First-principles data

According to DFT (r2SCAN), Ti4PdZn in P4/mmm has an electrical resistivity along the a axis at 300 K of 31 μΩ cm and a c-axis resistivity at 300 K of 60 μΩ cm.

According to r2SCAN+rVV10, Cs5Nb2S4Cl9 in Immm has an average frequency weighted by the Cs partial VDOS of 59 cm-1, an average frequency weighted by the Nb partial VDOS of 222 cm-1, an average frequency weighted by the S partial VDOS of 283 cm-1 and an average frequency weighted by the Cl partial VDOS of 158 cm-1.

According to DFT (r2SCAN), Mg5ZnO6 in C2/m has a high-frequency dielectric constant of 3.23, an ionic dielectric constant of 8.12, a RI of 1.80, a linear birefringence of 0.001, an electronic zero-frequency reflectivity R(0) of 0.081 and a clamped-ion polarisability of 11.4 Å³ per formula unit.

At the DFT (r2SCAN) level, Y3Ir2In3 in P-62m shows an ωp of 3.9 eV, a square root of the mean-square Fermi velocity of 0.48 ×10⁶ m/s, a ħω_ln of 8.4 meV, an Allen–Dynes root-mean-square phonon frequency ω2 of 11 meV, a product λ⟨ω²⟩ of electron-phonon coupling strength and mean-square phonon energy of 79 meV² and a median phonon energy weighted by α²F(ω)/ω of 9.0 meV.